First-principles data

With r2SCAN, we obtain for an ordered alloy formed by replacing 1 out of every 16 Mo atoms with Hf in molybdenum (Im-3m) (neutral Mo15Hf supercell, space group Pm-3m, uniaxial tension along [100], transverse stresses relaxed) a length of the most stretched Mo–Mo bond at 12.5% tensile strain of 3.688 Å, a length of the most stretched Mo–Mo bond at 13.4% tensile strain of 3.733 Å, a length of the most stretched Mo–Mo bond at 15% tensile strain of 3.818 Å and a length of the most stretched Mo–Mo bond at 17.5% tensile strain of 3.955 Å.